Simulation summary

Compound, Symmetry, Theory, "Smaller of the magnetic-ion shares of the valence and conduction band edge states in DMFT, taken as 0 when no gap exists or a wide band sets it [%]"
Co13Ga3, Amm2, PBEsol+DMFT at 600 K with a fixed double counting, 0.00